DFT results

- YScInN3 [P3m1]: BLYP effective mass of electrons 0.49 mₑ
- Na2CdS2 [Ibam]: DFT (PBEsol) effective mass of electrons 0.23 mₑ
- Rb2Cu2Ti2P3N [Fmm2]: DFT (PBEsol) effective mass of electrons 1.01 mₑ
- HfS2 [Pca21]: DFT (PBE) effective mass of electrons 0.80 mₑ